DFT results

DFT-PBE gives Rb2FeZn4Sb4 [Cmcm] a net spin moment of 0.00 μB/atom. LAK gives Co2RuSi [Fm-3m] a net spin moment of 1.37 μB/atom. DFT-PBE predicts that S3Se3Sn2V [P3m1] has a net spin moment of 0.12 μB/atom. DFT-PBEsol predicts that CaNi5 [P6/mmm] has a net spin moment of 0.37 μB/atom. DFT (LDA) gives VHfZrNbO8 [I-4] (at 6 GPa) a net spin moment of 0.17 μB/atom. DFT-PBEsol gives Au3Co3Sn2 [P-6m2] (+3% biaxial strain parallel to (0001)) a net spin moment of 0.39 μB/atom. DFT-PBE predicts that Co4Fe2PbSi [R-3m] (+1% biaxial strain parallel to (0001)) has a net spin moment of 1.21 μB/atom. optB86b-vdW+U gives Sr2ZrMnO6 [P4/mmm] (remark: not the ground state) a net spin moment of 0.31 μB/atom.